| compound | space group | system | method | result | expt. |
|---|---|---|---|---|---|
| As9 P2 Rb3 | Pbcn, orthorhombic | - | DFT (r2SCAN) | ε<sub>∞</sub> (r2SCAN) 5.24 | - |
| Fe1 N1 O3 W1 | P-1, triclinic | double counting: following, bands: pbesol, kelvin: 600, wavelength: 633 | PBEsol+DMFT at 600 K with no U on the anions | theoretical paramagnetic bandgap E<sub>g</sub> in the dynamical mean-field theory optics calculation 1.8 eV; DMFT-calculated reflectivity R at λ = 633 nm 29 %; optical absorption coefficient α at λ = 633 nm (DMFT) 4.7 per μm; threshold energy hν for an absorption coefficient of 5 per μm (insulator, DMFT) 2.0 eV; DMFT-calculated solar absorptivity at a film thickness of 200 nm 39 % | - |
| Cu3 Ge4 Hg1 Li8 | P-43m, cubic | - | r2SCAN+rVV10 | bulk modulus B<sub>0</sub> 65 GPa | - |
| Zn4SeS3 | Amm2 | - | DFT (r2SCAN) | ρ 4.24 g/cc; energy above the lowest-energy combination of other phases 59 meV atom⁻¹; cohesive energy (E<sub>coh</sub>) 3.05 eV/atom | - |
| Ag1 Ba2 Bi1 | Amm2, orthorhombic | - | r2SCAN+rVV10 | ρ 6.38 g/cc; energy above the lowest-energy combination of other phases 106 meV atom⁻¹; cohesive energy (E<sub>coh</sub>) 3.27 eV/atom; DOS(E<sub>F</sub>) 0.08 per eV per atom | - |
| Pt1 S6 Si2 | P-31m, trigonal | temperature: 300 | r2SCAN+rVV10 | lattice thermal conductivity along the c axis at room temperature (BTE, r2SCAN) 2.44 W/m-K | - |
| ordered RuSe<sub>1.5</sub>S<sub>0.5</sub> | R-3, rhombohedral | temperature: 300 | r2SCAN+rVV10 | highest principal lattice thermal conductivity (LTC) at room temperature from an r2SCAN phonon BTE calculation 16.01 W/m-K; isotopically pure average lattice thermal conductivity at room temperature (r2SCAN, BTE) 14.73 W/m-K; r2SCAN BTE 4ph share of heat-carrying phonon scattering at room temperature 3.6 %; thermal-conductivity-weighted median phonon mean free path at room temperature from r2SCAN BTE calculations 57.7 nm; lattice thermal conductivity along the a axis at room temperature from the Boltzmann transport equation with r2SCAN 12.61 W/m-K; phonon thermal conductivity along b at room temperature from r²SCAN Boltzmann transport calculations 12.61 W/m-K | - |
| Fe3 Rh1 | Fm-3m, cubic | - | revTPSS | maximum local magnetic moment 2.91 Bohr magnetons; saturation magnetic polarisation J<sub>s</sub> 2.20 T; spin polarization ratio at the Fermi energy (absolute value) 17 %; energy of the lowest non-ferromagnetic order relative to the ferromagnetic state 136 meV per magnetic atom | Fe0.75Rh0.25 (alloy): saturation moment per atom 2.39 μB (0 K) |
| ordered CdSe<sub>0.8</sub>S<sub>0.2</sub> (10-10) | P3m1, trigonal | - | r2SCAN+rVV10 | surface energy γ 0.45 J/m² | - |
| C8 Mo3 Ti4 V1 | R-3m, rhombohedral | - | DFT (PBEsol) | bulk modulus B<sub>0</sub> 313 GPa | - |
| LiLa2O2(AsO4) | C2 | - | hybrid DFT (HSE06) | theoretical bandgap 5.56 eV | - |
| Ca1 Hg1 O2 | R-3m, rhombohedral | - | a learned potential, on a structure that the potential relaxed and DFT didn't | volume after relaxation with a machine-learning interatomic potential instead of DFT 17.12 Å³ per atom; formation energy from a machine-learning potential on its own relaxed structure without DFT relaxation -1.973 eV/atom; MLIP energy above competing phases (MLIP-relaxed structure, no DFT relaxation) -98 meV atom⁻¹ | - |
| KInBiSb2P | Pnma | temperature: 300 | Boltzmann equation in PET-MAD, on a structure that the potential relaxed and DFT didn't | κ<sub>C</sub>/(κ<sub>P</sub> + κ<sub>C</sub>) at room temperature (phonon BTE, ML potential) 3.76 %; relative contribution of four-phonon processes to the scattering of heat-carrying modes at room temperature, from the Boltzmann transport equation with a machine-learned potential 9.9 %; phonon MFP at 50% of cumulative κ<sub>L</sub> at room temperature from the Boltzmann transport equation with an MLIP 15.8 nm; κ<sub>L</sub> along a at room temperature (MLIP, BTE) 0.76 W/m-K; lattice thermal conductivity along the b axis at room temperature from the Boltzmann transport equation with a machine-learning potential 2.93 W/m-K; phonon thermal conductivity along the c axis at room temperature from the BTE with an ML potential 0.54 W/m-K | - |
| Ga1 Pt1 Si1 | Cmce, orthorhombic | - | DFT (r2SCAN) | magnetic moment per atom 0.00 μB/atom | - |
| Sb2 Zn1 | P2<sub>1</sub>/c, monoclinic | temperature: 900, bands: hse06, carriers: electrons, doping: 19 | perturbation theory (r2SCAN) | electronic contribution to the dielectric constant as entered in AMSET 14.0 | - |
| Li2O2 | P-6m2 | - | DFT (r2SCAN) | ρ 2.33 g/cc; energy above the lowest-energy combination of other phases 31 meV atom⁻¹; cohesive energy (E<sub>coh</sub>) 3.69 eV/atom | Li2O2 (P63/mmc): density 2.3 g/cm³ |
| Ba1 Bi2 Sn2 (01-15) | R-3m, rhombohedral | - | DFT (r2SCAN) | surface energy γ 0.30 J/m² | - |
| ZnIn4ON4 | R3m | - | r2SCAN+rVV10 | heat of formation -0.41 eV/atom | - |
| Sb1 Sn4 | R-3m, rhombohedral | - | DFT (r2SCAN) | magnetic moment per atom 0.00 μB/atom | - |
| Ti4Si2N7 | P-3m1 | - | DFT (r2SCAN) | transparency bandwidth above the lowest plasmon energy 0.00 eV; width of the photon-energy interval showing hyperbolic behaviour 0.55 eV; chroma 34; CIELAB lightness 42; red–green coordinate a* 31; color coordinate b* -14 | - |
| Cu1 Pt3 Y2 | R-3m, rhombohedral | - | DFT (r2SCAN) | heat of formation -1.03 eV/atom | - |
| orthorhombic InS | Pnnm | - | r2SCAN with independent particles and HSE06's gap | polarization anisotropy of the absorption onset 0.35 eV; electronic contribution to the relative permittivity at the independent-particle level 8.34; theoretical maximum solar cell efficiency for a film 500 nm thick 10.0 %; abs. coeff. (589 nm) 0.00 per μm | - |
| Fe1 Mn3 (110) | Pmmm, orthorhombic | - | DFT (r2SCAN) | WF 4.53 eV | - |
| As4 Cu6 S12 Zn3 | R3, rhombohedral | - | DFT (r2SCAN) | ε<sub>∞</sub> (r2SCAN) 9.72 | - |